Computed values

At the DD-PBE0 on r²SCAN+rVV10 geometries level, SrTiO3 in the perovskite structure with 4 Ba and 4 Hf substituting for Sr and Ti, respectively, per 8 f.u. (one quasi-random cell, stress-free, space group Cc) (remark: not checked against measurements) shows a calculated energy gap of 4.5 eV.

According to r²SCAN+rVV10//rev-vdW-DF2, the reaction ScBr2* → ScBr* + Br* on Sc/Si-terminated ScSi(010) (axes c < a < b) (remark: this method puts whole depositions too far uphill) has a ΔE_rxn (species adsorbed separately) of 0.77 eV.

At the r²SCAN on HSE06 geometries level, molybdenum at the aluminum position (Mo(Al)) in AlN (charge -1, spin 2, about C1 symmetry, nucleus: Al with 4 N at 1.82 to 1.91 Å, 3.21 Å from the atom with the most spin) (remark: the isotropic part lacks core polarization) shows an a_iso(²⁷Al) of 7.09 MHz and a ²⁷Al anisotropic hyperfine constant b (A∥ = a + 2b) of -0.46 MHz.

At the CCSD(T) with a fixed core hole on r²SCAN+rVV10 geometries level, a Cl atom (bonded to Si) of gaseous chlorosilane (SiH3Cl) (isolated molecule) shows an EB(Cl 2p3/2) − EB(Cl 2p3/2, Cl bonded to H in HCl gas) of -1.11 eV.

At the PBEsol ΔSCF on r²SCAN+rVV10 geometries level, a surface Ta atom (bonded to 2 H and 10 Ta, and to Si of the adsorbate; 0.1 Å above the adsorbate-free surface's top heavy atom) beside the adsorbed product of the step SiH3* → SiH2* + H* (earlier: SiH4 dissociates at its bond to H) on pristine Ta(110) (coverage 0.81 per nm²) (remark: its lab check passed, but had no case like this; the product may have lower forms) shows a BE(Ta 4f7/2) relative to the Fermi edge with single-line experimental calibration of 22.30 eV and a Ta 4f7/2 core-level shift with respect to the substrate line of 0.73 eV.

According to r2SCAN meta-GGA, AlCo (Pm-3m) (in compression along [100], other stresses relaxed) (remark: run without spin, though a magnetic state lies lower at the highest stress) has a [010] lateral strain at a longitudinal compressive strain of 0.8% of 0.2 %, a [010] lateral strain at a longitudinal compressive strain of 2% of 0.5 %, a [010] lateral strain at a longitudinal compressive strain of 4% of 1.1 % and a [010] lateral strain at a longitudinal compressive strain of 6% of 1.6 %.

According to r²SCAN-D4//ωB97X-D3(BJ), the gas-phase dissociative ionization e⁻ + Sc(OH)(OiPr)2 → Sc(OH)(OiPr)⁺ + OiPr + 2 e⁻ (remark: not checked against measurements) has a thermochemical reaction threshold ΔE(0 K) of 10.42 eV.

According to B3LYP-D4/C-PCM with no outer waters, the [Ba(C2H3O2)(H2O)8]⁺ cation in water (tricapped trigonal prismatic, singlet, ligand bound by 1 carboxyl O; ligand, in any protonation state: acetate) has a distance from the Ba center to the coordinated carboxyl oxygen of 2.780 Å, a shortest Ba–O(aqua) bond length of 2.838 Å and a max. barium–water bond length r(Ba–Ow) of 2.911 Å.

According to r²SCAN+rVV10, a wurtzite-phase AlN (0001) layer between two grounded Ti-terminated TiN (111) contacts (8 cation planes thick, rock-salt TiN strained to fit the film, abrupt single-domain model, with 1/3 N added for each outermost cation at its top interface) (remark: not checked against measurements) has a change in mean electron barrier of both interfaces on polarization reversal (Pup − P_down) of -0.18 eV, a Eup − E_down per unit area of -1.59 J m-2 and a top-electrode voltage needed to cancel the built-in energy bias between the two polarities, to first order of 0.58 V.

At the DFT (PBEsol) level, Janus monolayer SnSiTe2 of SnS type with Si–Te in the top sublayer and Sn–Te in the bottom sublayer (in a form with no polar shift, on its own relaxed lattice) (remark: not checked against measurements) shows an energy relative to the polar phase of 53.23 meV per 4-atom cell.

At the RPBE on rescaled rev-vdW-DF2 geometries level, H occupying a subsurface interstitial site under ferromagnetic Co(0001) (the most weakly bound atom of an adsorbed layer of 14.7 H atoms/nm² (7 per cell), with the others left on the surface, most stable site up to 2.15 Å deep) (remark: the same calculation in rev-vdW-DF2 missed its lab check on pure metals) shows a ΔE relative to on-surface H of 0.53 eV.

At the optB88-vdW on rev-vdW-DF2 geometries level, an ordered monolayer of the amine C4H11N (R-NH2 → RNH2*, R = butyl) on bare MgO(100) (3.25 molecules per nm², 2 per cell) (remark: not checked against measurements) shows a reaction energy per molecule relative to the uncoated surface and gas-phase molecules (negative = favorable) of -1.12 eV.

According to HSE06 hybrid DFT, the strontium–silicon complex (Sr(Hf)–Si(Hf)) in ZrHfO4 (Pc) (polar orthorhombic phase, Hf and Zr in alternate (001) planes, charge -1, spin 1/2, about C1 symmetry, nucleus: Si with 4 O at 1.66 to 1.68 Å, part of the defect, 3.02 Å from the atom with the most spin) (remark: this charge is never the stable one; the isotropic part lacks core polarization) has an isotropic hyperfine constant a(²⁹Si) of 14.6 MHz and a silicon-29 dipolar hyperfine coupling constant (A∥ − A_iso)/2 of -0.57 MHz.

According to HSE06 hybrid DFT, an Al vacancy near the interface of Al0.25Ga0.75N strained in-plane to the GaN(0001) lattice (1.0 Å into the Al0.25Ga0.75N from interface 2, the N face, (000-1), of GaN against Al0.25Ga0.75N, at a site bonded to 4 N) (remark: one site in one model; this method missed its lab check) has a position of the vertical -1 → -2 level above the top of the valence band of GaN of 2.38 eV, an energy gained by relaxing the defect in charge state -2 from the geometry of charge state -1 of 0.62 eV, a position of the vertical -2 → -1 level above the top of the valence band of GaN of 1.23 eV, an energy gained by relaxing the defect in charge state -1 from the geometry of charge state -2 of 0.53 eV and a ΔQ (-1/-2) of 1.8 amu^½ Å.

At the RPBE on rescaled rev-vdW-DF2 geometries level, subsurface H interstitial in Mo(100) (1.3 H atoms/nm², most stable site up to 2.15 Å deep) (remark: the same calculation in rev-vdW-DF2 missed its lab check on pure metals) shows a hydrogen absorption energy E_abs referenced to gas-phase 1/2 H2 (negative values are exothermic) of 0.60 eV and a ΔE relative to on-surface H of 1.23 eV.

At the DD-PBE0 on HSE06 geometries level, the nitrogen–indium complex (N(Ge)–In(Ge)) in Ge (at the measured lattice, charge -1, spin 1/2, about C3v symmetry, nucleus: N with 3 Ge at 2.05 to 2.06 Å and 1 In at 2.32 Å, part of the defect, 2.05 Å from the atom with the most spin) (remark: the cell is far too small for this state; sensitive to the k-mesh) shows a ¹⁴N Fermi contact hyperfine constant of 112 MHz, a nitrogen-14 anisotropic hyperfine parameter (A∥ − a)/2 of 0.51 MHz, a ¹⁴N quadrupole coupling constant e²qQ/h of -1.69 MHz and a Voronoi spin population of the atom of 0.051 electrons.